Q: What does r2SCAN shifted to the HSE06 gap give for wolframite indium orthoniobate?
A: The direct optical absorption onset E_onset at 1 μm⁻¹ is 5.00 eV, the calculated offset of the absorption onset above the band gap is 0.19 eV, the direct optical absorption onset E_onset at 10 μm⁻¹ is 5.21 eV, the linear absorption coefficient (direct transitions, 589 nm) is 0.00 per μm and the ideal PCE at 0.5 μm absorber thickness (direct transitions only) is 0.0 %.

Q: What does r2SCAN shifted to the HSE06 gap give for Na4ZrMo4O16 (No. 88)?
A: The direct optical absorption onset E_onset at 1 μm⁻¹ is 5.18 eV, the calculated offset of the absorption onset above the band gap is 0.07 eV, the direct optical absorption onset E_onset at 10 μm⁻¹ is 5.33 eV, the linear absorption coefficient (direct transitions, 589 nm) is 0.00 per μm and the ideal PCE at 0.5 μm absorber thickness (direct transitions only) is 0.0 %.

Task: estimate the r2SCAN shifted to the HSE06 gap result for ζ-niobia.
Answer: direct optical absorption onset E_onset at 1 μm⁻¹ 4.30 eV, calculated offset of the absorption onset above the band gap 0.23 eV, direct optical absorption onset E_onset at 10 μm⁻¹ 4.53 eV, linear absorption coefficient (direct transitions, 589 nm) 0.00 per μm and ideal PCE at 0.5 μm absorber thickness (direct transitions only) 0.0 %

Q: What does r2SCAN shifted to the HSE06 gap give for K2(NO2)(NO3) (No. 1)?
A: The direct optical absorption onset E_onset at 1 μm⁻¹ is 4.33 eV, the calculated offset of the absorption onset above the band gap is 0.04 eV, the direct optical absorption onset E_onset at 10 μm⁻¹ is 6.34 eV, the linear absorption coefficient (direct transitions, 589 nm) is 0.00 per μm and the ideal PCE at 0.5 μm absorber thickness (direct transitions only) is 0.0 %.

Q: What does r2SCAN shifted to the HSE06 gap give for SrTiSi2O7 (C2)?
A: The direct optical absorption onset E_onset at 1 μm⁻¹ is 4.77 eV, the calculated offset of the absorption onset above the band gap is 0.10 eV, the direct optical absorption onset E_onset at 10 μm⁻¹ is 4.97 eV, the linear absorption coefficient (direct transitions, 589 nm) is 0.00 per μm and the ideal PCE at 0.5 μm absorber thickness (direct transitions only) is 0.0 %.

Task: estimate the r2SCAN shifted to the HSE06 gap result for K5H4Cl (No. 166).
Answer: direct optical absorption onset E_onset at 1 μm⁻¹ 4.68 eV, calculated offset of the absorption onset above the band gap 0.00 eV, direct optical absorption onset E_onset at 10 μm⁻¹ 4.73 eV, linear absorption coefficient (direct transitions, 589 nm) 0.00 per μm and ideal PCE at 0.5 μm absorber thickness (direct transitions only) 0.0 %

Task: estimate the r2SCAN shifted to the HSE06 gap result for LiNdTi2O6 (Pmc21) (remark: 4f levels left out).
Answer: direct optical absorption onset E_onset at 1 μm⁻¹ 4.84 eV, calculated offset of the absorption onset above the band gap 0.12 eV, direct optical absorption onset E_onset at 10 μm⁻¹ 4.99 eV, linear absorption coefficient (direct transitions, 589 nm) 0.00 per μm and ideal PCE at 0.5 μm absorber thickness (direct transitions only) 0.0 %

Q: What does r2SCAN+U shifted to the HSE06 gap give for Mg30CrSnO32 (No. 123)?
A: The direct optical absorption onset E_onset at 1 μm⁻¹ is 3.47 eV, the calculated offset of the absorption onset above the band gap is 0.76 eV, the direct optical absorption onset E_onset at 10 μm⁻¹ is 3.65 eV, the linear absorption coefficient (direct transitions, 589 nm) is 0.00 per μm and the ideal PCE at 0.5 μm absorber thickness (direct transitions only) is 1.5 %.

Q: What does r2SCAN shifted to the HSE06 gap give for CsNaU2O7 (P4/mmm)?
A: The direct optical absorption onset E_onset at 1 μm⁻¹ is 4.44 eV, the calculated offset of the absorption onset above the band gap is 0.87 eV, the direct optical absorption onset E_onset at 10 μm⁻¹ is 4.55 eV, the linear absorption coefficient (direct transitions, 589 nm) is 0.00 per μm and the ideal PCE at 0.5 μm absorber thickness (direct transitions only) is 0.0 %.

Task: estimate the r2SCAN shifted to the HSE06 gap result for Ca3Cu2O4F2 (No. 139).
Answer: direct optical absorption onset E_onset at 1 μm⁻¹ 3.73 eV, calculated offset of the absorption onset above the band gap 0.93 eV, direct optical absorption onset E_onset at 10 μm⁻¹ 3.73 eV, linear absorption coefficient (direct transitions, 589 nm) 0.00 per μm and ideal PCE at 0.5 μm absorber thickness (direct transitions only) 0.3 %

Task: estimate the r2SCAN+rVV10 shifted to the HSE06 gap result for Cs2Pb2Br5F (No. 38).
Answer: direct optical absorption onset E_onset at 1 μm⁻¹ 2.80 eV, calculated offset of the absorption onset above the band gap 0.07 eV, direct optical absorption onset E_onset at 10 μm⁻¹ 3.17 eV, linear absorption coefficient (direct transitions, 589 nm) 0.00 per μm and ideal PCE at 0.5 μm absorber thickness (direct transitions only) 6.8 %

Q: What does r2SCAN+U shifted to the HSE06 gap give for Li2HgNiF6 (No. 14)?
A: The direct optical absorption onset E_onset at 1 μm⁻¹ is 4.68 eV, the calculated offset of the absorption onset above the band gap is 0.92 eV, the direct optical absorption onset E_onset at 10 μm⁻¹ is 5.40 eV, the linear absorption coefficient (direct transitions, 589 nm) is 0.00 per μm and the ideal PCE at 0.5 μm absorber thickness (direct transitions only) is 0.0 %.

Q: What does r2SCAN shifted to the HSE06 gap give for CaAlSiO4F (No. 15)?
A: The direct optical absorption onset E_onset at 1 μm⁻¹ is 8.08 eV, the calculated offset of the absorption onset above the band gap is 0.81 eV, the direct optical absorption onset E_onset at 10 μm⁻¹ is 8.67 eV, the linear absorption coefficient (direct transitions, 589 nm) is 0.00 per μm and the ideal PCE at 0.5 μm absorber thickness (direct transitions only) is 0.0 %.

Task: estimate the r2SCAN+rVV10 shifted to the HSE06 gap result for NpHBr2 (No. 194).
Answer: direct optical absorption onset E_onset at 1 μm⁻¹ 3.31 eV, calculated offset of the absorption onset above the band gap 0.04 eV, direct optical absorption onset E_onset at 10 μm⁻¹ 4.20 eV, linear absorption coefficient (direct transitions, 589 nm) 0.00 per μm and ideal PCE at 0.5 μm absorber thickness (direct transitions only) 2.0 %

Q: What does r2SCAN+rVV10 shifted to the HSE06 gap give for potassium dichloroiodate(I) (No. 14)?
A: The direct optical absorption onset E_onset at 1 μm⁻¹ is 3.53 eV, the calculated offset of the absorption onset above the band gap is 0.07 eV, the direct optical absorption onset E_onset at 10 μm⁻¹ is 3.83 eV, the linear absorption coefficient (direct transitions, 589 nm) is 0.00 per μm and the ideal PCE at 0.5 μm absorber thickness (direct transitions only) is 1.1 %.

Q: What does r2SCAN shifted to the HSE06 gap give for AcHgIO6 (No. 149)?
A: The direct optical absorption onset E_onset at 1 μm⁻¹ is 4.07 eV, the calculated offset of the absorption onset above the band gap is 0.94 eV, the direct optical absorption onset E_onset at 10 μm⁻¹ is 5.01 eV, the linear absorption coefficient (direct transitions, 589 nm) is 0.00 per μm and the ideal PCE at 0.5 μm absorber thickness (direct transitions only) is 0.6 %.

Task: estimate the r2SCAN shifted to the HSE06 gap result for SrTi(AsO4)2 (C2/m).
Answer: direct optical absorption onset E_onset at 1 μm⁻¹ 4.69 eV, calculated offset of the absorption onset above the band gap 0.53 eV, direct optical absorption onset E_onset at 10 μm⁻¹ 5.04 eV, linear absorption coefficient (direct transitions, 589 nm) 0.00 per μm and ideal PCE at 0.5 μm absorber thickness (direct transitions only) 0.0 %

Q: What does r2SCAN+rVV10 shifted to the HSE06 gap give for Rb3AlSe3 (C2/m)?
A: The direct optical absorption onset E_onset at 1 μm⁻¹ is 3.68 eV, the calculated offset of the absorption onset above the band gap is 0.42 eV, the direct optical absorption onset E_onset at 10 μm⁻¹ is 4.25 eV, the linear absorption coefficient (direct transitions, 589 nm) is 0.00 per μm and the ideal PCE at 0.5 μm absorber thickness (direct transitions only) is 0.6 %.

Q: What does r2SCAN shifted to the HSE06 gap give for lanthanum zirconium oxide (No. 36)?
A: The direct optical absorption onset E_onset at 1 μm⁻¹ is 5.52 eV, the calculated offset of the absorption onset above the band gap is 0.18 eV, the direct optical absorption onset E_onset at 10 μm⁻¹ is 5.99 eV, the linear absorption coefficient (direct transitions, 589 nm) is 0.00 per μm and the ideal PCE at 0.5 μm absorber thickness (direct transitions only) is 0.0 %.

Task: estimate the r2SCAN shifted to the HSE06 gap result for SrWO4 (P4/nbm).
Answer: direct optical absorption onset E_onset at 1 μm⁻¹ 5.78 eV, calculated offset of the absorption onset above the band gap 0.42 eV, direct optical absorption onset E_onset at 10 μm⁻¹ 6.12 eV, linear absorption coefficient (direct transitions, 589 nm) 0.00 per μm and ideal PCE at 0.5 μm absorber thickness (direct transitions only) 0.0 %

Q: What does r2SCAN shifted to the HSE06 gap give for ThTa2O7 (No. 12)?
A: The direct optical absorption onset E_onset at 1 μm⁻¹ is 4.91 eV, the calculated offset of the absorption onset above the band gap is 0.64 eV, the direct optical absorption onset E_onset at 10 μm⁻¹ is 5.31 eV, the linear absorption coefficient (direct transitions, 589 nm) is 0.00 per μm and the ideal PCE at 0.5 μm absorber thickness (direct transitions only) is 0.0 %.

Q: What does r2SCAN shifted to the HSE06 gap give for Na3Zn2AuO6 (No. 12)?
A: The direct optical absorption onset E_onset at 1 μm⁻¹ is 3.48 eV, the calculated offset of the absorption onset above the band gap is 0.24 eV, the direct optical absorption onset E_onset at 10 μm⁻¹ is 3.60 eV, the linear absorption coefficient (direct transitions, 589 nm) is 0.00 per μm and the ideal PCE at 0.5 μm absorber thickness (direct transitions only) is 1.4 %.

Task: estimate the r2SCAN shifted to the HSE06 gap result for RbK2CmV2O8 (No. 164).
Answer: direct optical absorption onset E_onset at 1 μm⁻¹ 4.77 eV, calculated offset of the absorption onset above the band gap 0.21 eV, direct optical absorption onset E_onset at 10 μm⁻¹ 4.92 eV, linear absorption coefficient (direct transitions, 589 nm) 0.00 per μm and ideal PCE at 0.5 μm absorber thickness (direct transitions only) 0.0 %

Task: estimate the r2SCAN+U shifted to the HSE06 gap result for Na6CrCl8 (No. 139).
Answer: direct optical absorption onset E_onset at 1 μm⁻¹ 3.24 eV, calculated offset of the absorption onset above the band gap 0.09 eV, direct optical absorption onset E_onset at 10 μm⁻¹ 6.77 eV, linear absorption coefficient (direct transitions, 589 nm) 0.00 per μm and ideal PCE at 0.5 μm absorber thickness (direct transitions only) 0.9 %

Task: estimate the r2SCAN shifted to the HSE06 gap result for apatite-type Sr5(AsO4)3Cl.
Answer: direct optical absorption onset E_onset at 1 μm⁻¹ 6.33 eV, calculated offset of the absorption onset above the band gap 0.38 eV, direct optical absorption onset E_onset at 10 μm⁻¹ 6.97 eV, linear absorption coefficient (direct transitions, 589 nm) 0.00 per μm and ideal PCE at 0.5 μm absorber thickness (direct transitions only) 0.0 %

Q: What does r2SCAN+rVV10 shifted to the HSE06 gap give for Tl2ZrBr4Cl2 (No. 12)?
A: The direct optical absorption onset E_onset at 1 μm⁻¹ is 3.95 eV, the calculated offset of the absorption onset above the band gap is 0.29 eV, the direct optical absorption onset E_onset at 10 μm⁻¹ is 4.13 eV, the linear absorption coefficient (direct transitions, 589 nm) is 0.00 per μm and the ideal PCE at 0.5 μm absorber thickness (direct transitions only) is 0.1 %.

Q: What does r2SCAN+rVV10 shifted to the HSE06 gap give for Cs6UO6 (No. 148)?
A: The direct optical absorption onset E_onset at 1 μm⁻¹ is 4.36 eV, the calculated offset of the absorption onset above the band gap is 0.70 eV, the direct optical absorption onset E_onset at 10 μm⁻¹ is 4.80 eV, the linear absorption coefficient (direct transitions, 589 nm) is 0.00 per μm and the ideal PCE at 0.5 μm absorber thickness (direct transitions only) is 0.0 %.

Task: estimate the r2SCAN shifted to the HSE06 gap result for RbOsF6 (No. 166).
Answer: direct optical absorption onset E_onset at 1 μm⁻¹ 3.83 eV, calculated offset of the absorption onset above the band gap 0.00 eV, direct optical absorption onset E_onset at 10 μm⁻¹ 3.86 eV, linear absorption coefficient (direct transitions, 589 nm) 0.00 per μm and ideal PCE at 0.5 μm absorber thickness (direct transitions only) 0.1 %

Task: estimate the r2SCAN shifted to the HSE06 gap result for Gd3Si2S8Br (No. 15).
Answer: direct optical absorption onset E_onset at 1 μm⁻¹ 3.55 eV, calculated offset of the absorption onset above the band gap 0.07 eV, direct optical absorption onset E_onset at 10 μm⁻¹ 3.85 eV, linear absorption coefficient (direct transitions, 589 nm) 0.00 per μm and ideal PCE at 0.5 μm absorber thickness (direct transitions only) 1.1 %

Task: estimate the r2SCAN shifted to the HSE06 gap result for Nd3WO6(BO3) (P63) (remark: 4f levels left out).
Answer: direct optical absorption onset E_onset at 1 μm⁻¹ 5.07 eV, calculated offset of the absorption onset above the band gap 0.18 eV, direct optical absorption onset E_onset at 10 μm⁻¹ 5.41 eV, linear absorption coefficient (direct transitions, 589 nm) 0.00 per μm and ideal PCE at 0.5 μm absorber thickness (direct transitions only) 0.0 %

Task: estimate the r2SCAN shifted to the HSE06 gap result for La2GaAlO6 (No. 12).
Answer: direct optical absorption onset E_onset at 1 μm⁻¹ 6.03 eV, calculated offset of the absorption onset above the band gap 0.71 eV, direct optical absorption onset E_onset at 10 μm⁻¹ 6.22 eV, linear absorption coefficient (direct transitions, 589 nm) 0.00 per μm and ideal PCE at 0.5 μm absorber thickness (direct transitions only) 0.0 %

Task: estimate the r2SCAN+rVV10 shifted to the HSE06 gap result for C12H25Cl3CuN4 (No. 146).
Answer: direct optical absorption onset E_onset at 1 μm⁻¹ 3.31 eV, calculated offset of the absorption onset above the band gap 0.30 eV, direct optical absorption onset E_onset at 10 μm⁻¹ 3.35 eV, linear absorption coefficient (direct transitions, 589 nm) 0.00 per μm and ideal PCE at 0.5 μm absorber thickness (direct transitions only) 1.3 %